{"formula": "ZrSeTe", "sg": "P6_3mc", "case": "ultrathin sheet, 1 monolayer", "xc": "rVV10", "workfunction [eV]": 5.0}